Calculations on wurtzite AlN in which Mg replaces 8.33% of the cations and O replaces 8.33% of the anions (fully relaxed, single Al44Mg4N44O4 SQS) with HSE06 yield an ε_11^S (static, ⊥ c) of 7.63 and an ε_∥(0) for E ∥ c at fixed strain of 9.27.

With HSE06, we obtain for wurtzite GaN co-doped with Sr (12.5% of cation sites) and Sn (12.5% of cation sites) (fully relaxed, single Ga36Sr6Sn6N48 SQS) (remark: not checked against measurements) an ε_11^S (static, ⊥ c) of 10.86 and an ε_∥(0) for E ∥ c at fixed strain of 11.95.

Calculations on Ca-doped wurtzite ZnO with Ca on 16.7% of cation sites (fully relaxed, single Zn40Ca8O48 SQS) with r2SCAN (remark: not checked against measurements) yield an ε_11^S (static, ⊥ c) of 8.48 and an ε_∥(0) for E ∥ c at fixed strain of 9.96.

Calculations on wurtzite AlN with Ga on 8.33% of the cation sites and Gd on 8.33% of the cation sites (stress-free, one quasi-random Al40Ga4Gd4N48 cell) with LDA yield an ε_11^S (static, ⊥ c) of 9.11 and an ε_∥(0) for E ∥ c at fixed strain of 10.65.

With r2SCAN, we obtain for wurtzite AlN co-doped with Mg (16.7% of cation sites) and Zr (16.7% of cation sites) ((0001) layer biaxially strained by +2%, one Al32Mg8Zr8N48 quasirandom cell, no configurational averaging) (remark: not checked against measurements) an ε_11^S (static, ⊥ c) of 9.76 and an ε_∥(0) for E ∥ c at fixed strain of 14.21.

Calculations on In-doped wurtzite AlN with In on 8.33% of cation sites ((0001) layer biaxially strained by +2%, one Al44In4N48 quasirandom cell, no configurational averaging) with LDA (remark: not checked against measurements) yield an ε_11^S (static, ⊥ c) of 8.76 and an ε_∥(0) for E ∥ c at fixed strain of 10.30.

With LDA, we obtain for wurtzite AlN in which Be replaces 4.17% of the cations and O replaces 4.17% of the anions (fully relaxed, single Al46Be2N46O2 SQS) an ε_11^S (static, ⊥ c) of 8.16 and an ε_∥(0) for E ∥ c at fixed strain of 9.52.

With r2SCAN, we obtain for wurtzite AlN doped with B (16.7% of all cation sites), with the dopants restricted to alternating c-planes (relaxed lattice, Al40B8N48 simulation cell) an ε_11^S (static, ⊥ c) of 9.02 and an ε_∥(0) for E ∥ c at fixed strain of 9.56.

With HSE06, we obtain for wurtzite Al0.67Sc0.33N co-doped with Zn (4.17% of cation sites) and Si (4.17% of cation sites) (fully relaxed, single Al28Sc16Si2Zn2N48 SQS) an ε_11^S (static, ⊥ c) of 9.41 and an ε_∥(0) for E ∥ c at fixed strain of 13.01.

Calculations on wurtzite AlN co-doped with Ca (33.3% of cation sites) and V (16.7% of cation sites) (fully relaxed, single Al24Ca16V8N48 SQS) with HSE06 yield an ε_11^S (static, ⊥ c) of 13.58 and an ε_∥(0) for E ∥ c at fixed strain of 13.81.

With LDA, we obtain for Sc-doped wurtzite GaN with Sc on 33.3% of cation sites ((0001) layer biaxially strained by 0%, one Ga32Sc16N48 quasirandom cell, no configurational averaging) (remark: not checked against measurements) an ε_11^S (static, ⊥ c) of 10.95 and an ε_∥(0) for E ∥ c at fixed strain of 13.53.

With HSE06, we obtain for wurtzite AlN with Mg on 25% of the cation sites and Hf on 25% of the cation sites, with the dopants confined to every second basal plane (stress-free, Al24Mg12Hf12N48 cell) an ε_11^S (static, ⊥ c) of 9.62 and an ε_∥(0) for E ∥ c at fixed strain of 11.73.

Calculations on wurtzite AlN co-doped with B (16.7% of cation sites) and Y (16.7% of cation sites) (fully relaxed, single Al32B8Y8N48 SQS) with r2SCAN yield an ε_11^S (static, ⊥ c) of 10.65 and an ε_∥(0) for E ∥ c at fixed strain of 13.17.

Calculations on Y-doped wurtzite GaN with Y on 25% of cation sites (fully relaxed, single Ga36Y12N48 SQS) with PBEsol (remark: not checked against measurements) yield an ε_11^S (static, ⊥ c) of 11.72 and an ε_∥(0) for E ∥ c at fixed strain of 14.54.

With LDA, we obtain for Y-doped wurtzite GaN with Y on 16.7% of cation sites (fully relaxed, single Ga40Y8N48 SQS) (remark: not checked against measurements) an ε_11^S (static, ⊥ c) of 10.85 and an ε_∥(0) for E ∥ c at fixed strain of 12.81.

With LDA, we obtain for wurtzite GaN co-doped with Zn (33.3% of cation sites) and Ta (16.7% of cation sites) (fully relaxed, single Ga24Zn16Ta8N48 SQS) (remark: not checked against measurements) an ε_11^S (static, ⊥ c) of 11.89 and an ε_∥(0) for E ∥ c at fixed strain of 14.92.